Task: estimate the r2SCAN+rVV10 result for Cs<sub>4</sub>Ca<sub>3</sub>Cl<sub>10</sub> (#139).
Answer: B<sub>0</sub> 25 GPa